Calculated properties

Q: What does hybrid DFT (HSE06) give for the P_Si defect in α-quartz silica (No. 154) (net spin 1 μB at charge 0 and 0 μB at charge -1, in a metastable form at charge -1) (remark: one charge is never the lowest (negative U); such values missed their lab check)?
A: The relaxation energy in charge state 0, from the equilibrium geometry of charge state -1 is 1.98 eV, the Huang-Rhys parameter for charge state 0, from the relaxed geometry of charge state -1 is 38, the accepting-mode phonon energy ħΩ for charge state 0, along the 0/-1 configuration coordinate is 46 meV, the relaxation energy in charge state -1, from the equilibrium geometry of charge state 0 is 2.10 eV, the Huang-Rhys parameter for charge state -1, from the relaxed geometry of charge state 0 is 40 and the accepting-mode phonon energy ħΩ for charge state -1, along the 0/-1 configuration coordinate is 47 meV.

Task: estimate the DD-r2SCAN result for the Si_i defect in beta-silicon nitride (net spin 0 μB at charge 0 and 1 μB at charge -1) (remark: the spin is unsure; a lower electronic state was found; such values missed their lab check).
Answer: relaxation energy in charge state 0, from the equilibrium geometry of charge state -1 1.31 eV and relaxation energy in charge state -1, from the equilibrium geometry of charge state 0 1.60 eV

Q: What does DFT (r2SCAN) give for the (H_i + Zr_Hf) complex in m-hafnia (net spin 0 μB at charge +1 and 1 μB at charge 0) (remark: one charge is never the lowest (negative U); such values missed their lab check)?
A: The relaxation energy in charge state +1, from the equilibrium geometry of charge state 0 is 0.85 eV, the Huang-Rhys parameter for charge state +1, from the relaxed geometry of charge state 0 is 18, the accepting-mode phonon energy ħΩ for charge state +1, along the +1/0 configuration coordinate is 38 meV and the accepting-mode phonon energy ħΩ for charge state 0, along the +1/0 configuration coordinate is 32 meV.

Q: What does hybrid DFT (HSE06) give for P on O's site in α-Al2O3 (R-3c) (net spin 1 μB at charge 0 and 0 μB at charge -1) (remark: such values missed their lab check)?
A: The relaxation energy in charge state 0, from the equilibrium geometry of charge state -1 is 1.17 eV, the Huang-Rhys parameter for charge state 0, from the relaxed geometry of charge state -1 is 15, the accepting-mode phonon energy ħΩ for charge state 0, along the 0/-1 configuration coordinate is 65 meV, the relaxation energy in charge state -1, from the equilibrium geometry of charge state 0 is 1.19 eV, the Huang-Rhys parameter for charge state -1, from the relaxed geometry of charge state 0 is 16 and the accepting-mode phonon energy ħΩ for charge state -1, along the 0/-1 configuration coordinate is 67 meV.

Q: What does DD-r2SCAN give for the (H_i + Sn_Ge) complex in diamond-cubic germanium (net spin 0 μB at charge +1 and 1 μB at charge 0, in a metastable form at charge +1) (remark: one charge is never the lowest (negative U); the pair isn't bound at some charges; one charge would lose its carrier to a band; such values missed their lab check)?
A: The relaxation energy in charge state +1, from the equilibrium geometry of charge state 0 is 0.04 eV, the Huang-Rhys parameter for charge state +1, from the relaxed geometry of charge state 0 is 3.1, the accepting-mode phonon energy ħΩ for charge state +1, along the +1/0 configuration coordinate is 12 meV, the relaxation energy in charge state 0, from the equilibrium geometry of charge state +1 is 0.05 eV, the Huang-Rhys parameter for charge state 0, from the relaxed geometry of charge state +1 is 3.9 and the accepting-mode phonon energy ħΩ for charge state 0, along the +1/0 configuration coordinate is 13 meV.

Q: What does DD-r2SCAN give for Be on C's site in 4H-SiC (P63mc) (on the quasi-cubic site of C, net spin 2 μB at charge 0 and 1 μB at charge -1) (remark: the same atoms are lower as another defect; the spin is unsure; such values missed their lab check)?
A: The relaxation energy in charge state 0, from the equilibrium geometry of charge state -1 is 0.45 eV, the Huang-Rhys parameter for charge state 0, from the relaxed geometry of charge state -1 is 7.8, the accepting-mode phonon energy ħΩ for charge state 0, along the 0/-1 configuration coordinate is 51 meV, the relaxation energy in charge state -1, from the equilibrium geometry of charge state 0 is 0.44 eV, the Huang-Rhys parameter for charge state -1, from the relaxed geometry of charge state 0 is 7.7 and the accepting-mode phonon energy ħΩ for charge state -1, along the 0/-1 configuration coordinate is 51 meV.

Q: What does HISS give for the (V_O + Zn_Ga) complex in IGZO (No. 10) (with its cations ordered, on the O site with 2 Ga + 2 Zn neighbours at a mean 1.99 Å, net spin 1 μB at charge 0 and 0 μB at charge -1) (remark: one charge is never the lowest (negative U); such values missed their lab check)?
A: The relaxation energy in charge state 0, from the equilibrium geometry of charge state -1 is 1.39 eV, the Huang-Rhys parameter for charge state 0, from the relaxed geometry of charge state -1 is 64, the accepting-mode phonon energy ħΩ for charge state 0, along the 0/-1 configuration coordinate is 19 meV, the relaxation energy in charge state -1, from the equilibrium geometry of charge state 0 is 1.07 eV, the Huang-Rhys parameter for charge state -1, from the relaxed geometry of charge state 0 is 42 and the accepting-mode phonon energy ħΩ for charge state -1, along the 0/-1 configuration coordinate is 21 meV.

Task: estimate the r2SCAN with HSE06 band edges result for Cl on Si's site in diamond cubic Si (Fd-3m) (remark: unreliable, as a larger cell changes the relaxation energy greatly).
Answer: Franck-Condon shift d_FC for capture of a hole by a center of charge 0 0.22 eV and ⟨ħω⟩ (h⁺ capture, initial q = 0) 30 meV

Task: estimate the DD-r2SCAN result for the C_i defect in wurtzite aluminum nitride (No. 186) (net spin 0 μB at charge +2 and 1 μB at charge +1, in a metastable form at charge +2) (remark: such values missed their lab check).
Answer: relaxation energy in charge state +2, from the equilibrium geometry of charge state +1 1.46 eV and relaxation energy in charge state +1, from the equilibrium geometry of charge state +2 1.55 eV

Task: estimate the hybrid DFT (HSE06) result for the Ni_Zn defect in zinc-blende ZnSe (net spin 2 μB at charge 0 and 1 μB at charge -1) (remark: such values missed their lab check).
Answer: relaxation energy in charge state 0, from the equilibrium geometry of charge state -1 0.21 eV, Huang-Rhys parameter for charge state 0, from the relaxed geometry of charge state -1 12, accepting-mode phonon energy ħΩ for charge state 0, along the 0/-1 configuration coordinate 15 meV, relaxation energy in charge state -1, from the equilibrium geometry of charge state 0 0.20 eV, Huang-Rhys parameter for charge state -1, from the relaxed geometry of charge state 0 11 and accepting-mode phonon energy ħΩ for charge state -1, along the 0/-1 configuration coordinate 15 meV

Q: What does DD-r2SCAN give for the (V_O + V_O) complex in beta-gallium(III) oxide (No. 12) (on the O site with 3 Ga neighbours at a mean 1.91 Å and the O site with 3 Ga neighbours at a mean 1.87 Å, net spin 1 μB at charge +1 and 0 μB at charge 0, in a metastable form at charge 0) (remark: one charge is never the lowest (negative U); such values missed their lab check)?
A: The relaxation energy in charge state +1, from the equilibrium geometry of charge state 0 is 1.65 eV and the relaxation energy in charge state 0, from the equilibrium geometry of charge state +1 is 1.22 eV.

Task: estimate the HISS result for the V_Hf defect in hafnium silicate (No. 141) (net spin 1 μB at charge +1 and 0 μB at charge 0) (remark: such values missed their lab check).
Answer: relaxation energy in charge state +1, from the equilibrium geometry of charge state 0 1.57 eV, Huang-Rhys parameter for charge state +1, from the relaxed geometry of charge state 0 38, accepting-mode phonon energy ħΩ for charge state +1, along the +1/0 configuration coordinate 37 meV, relaxation energy in charge state 0, from the equilibrium geometry of charge state +1 1.68 eV, Huang-Rhys parameter for charge state 0, from the relaxed geometry of charge state +1 34 and accepting-mode phonon energy ħΩ for charge state 0, along the +1/0 configuration coordinate 45 meV

Q: What does DFT (r2SCAN) give for the (V_N + V_Ga) complex in wurtzite gallium nitride (No. 186) (net spin 0 μB at charge 0 and 1 μB at charge -1) (remark: a lower electronic state was found; such values missed their lab check)?
A: The relaxation energy in charge state 0, from the equilibrium geometry of charge state -1 is 0.91 eV, the Huang-Rhys parameter for charge state 0, from the relaxed geometry of charge state -1 is 42, the accepting-mode phonon energy ħΩ for charge state 0, along the 0/-1 configuration coordinate is 19 meV, the relaxation energy in charge state -1, from the equilibrium geometry of charge state 0 is 1.33 eV, the Huang-Rhys parameter for charge state -1, from the relaxed geometry of charge state 0 is 50 and the accepting-mode phonon energy ħΩ for charge state -1, along the 0/-1 configuration coordinate is 25 meV.

Q: What does DD-r2SCAN give for the F_i defect in baddeleyite (zirconium dioxide) (net spin 1 μB at charge 0 and 0 μB at charge -1, in a metastable form at charge -1) (remark: such values missed their lab check)?
A: The relaxation energy in charge state 0, from the equilibrium geometry of charge state -1 is 1.59 eV, the Huang-Rhys parameter for charge state 0, from the relaxed geometry of charge state -1 is 45, the accepting-mode phonon energy ħΩ for charge state 0, along the 0/-1 configuration coordinate is 31 meV, the relaxation energy in charge state -1, from the equilibrium geometry of charge state 0 is 1.87 eV, the Huang-Rhys parameter for charge state -1, from the relaxed geometry of charge state 0 is 49 and the accepting-mode phonon energy ħΩ for charge state -1, along the 0/-1 configuration coordinate is 35 meV.

Task: estimate the DD-r2SCAN result for the B_i defect in zinc-blende Si0.5Ge0.5 (an ordered alloy, net spin 1 μB at charge 0 and 0 μB at charge -1, in a metastable form at charge 0) (remark: one charge is never the lowest (negative U); such values missed their lab check).
Answer: relaxation energy in charge state 0, from the equilibrium geometry of charge state -1 0.25 eV, Huang-Rhys parameter for charge state 0, from the relaxed geometry of charge state -1 22, accepting-mode phonon energy ħΩ for charge state 0, along the 0/-1 configuration coordinate 12 meV, relaxation energy in charge state -1, from the equilibrium geometry of charge state 0 0.33 eV, Huang-Rhys parameter for charge state -1, from the relaxed geometry of charge state 0 26 and accepting-mode phonon energy ħΩ for charge state -1, along the 0/-1 configuration coordinate 13 meV

Task: estimate the HISS result for the (H_i + V_O) complex in wurtzite zinc oxide (net spin 0 μB at charge +3 and 1 μB at charge +2, in a metastable form at charge +2) (remark: one charge is never the lowest (negative U); the pair isn't bound at some charges; such values missed their lab check).
Answer: relaxation energy in charge state +3, from the equilibrium geometry of charge state +2 1.29 eV, Huang-Rhys parameter for charge state +3, from the relaxed geometry of charge state +2 71, accepting-mode phonon energy ħΩ for charge state +3, along the +3/+2 configuration coordinate 16 meV, accepting-mode phonon energy ħΩ for charge state +2, along the +3/+2 configuration coordinate 16 meV and emission FWHM at 0 K for hole capture in charge state +2 0.44 eV